{"compound": "Si5C4Ge", "space_group": "Cm", "system": "neutral Si vacancy (next to 2 C), 30-atom cell, from the pure elements", "method": "r2SCAN+SOC", "remark": "doubtful: it includes the strain energy of another functional's geometry", "energy of formation [eV]": 0.78}
{"compound": "TaW2", "space_group": "Fmmm", "method": "DFT (PBEsol)", "electronic DOS in a window of about ±0.2 eV centered on the Fermi energy [states/eV per atom]": 0.442, "⟨vF⟩ [10⁵ m/s]": 7.942}
{"compound": "indium(III) telluride", "space_group": "R-3m", "system": "As_Te (6-fold site), 1 of 21 replaced", "method": "DFT (LDA)", "electronic DOS in a window of about ±0.4 eV centered on the Fermi energy [states/eV per atom]": 0.373}
{"compound": "indium bismuthide", "system": "thin film exposing the (100) face, roughly 12 Å in thickness, outermost Bi sites occupied by As", "method": "DFT (PBE)", "average nearest-neighbour interatomic distance [Å]": 2.914, "vertical distance between the top and bottom atoms [Å]": 9.444, "distance from a substituent to the closest unsubstituted atom of the slab [Å]": 2.758}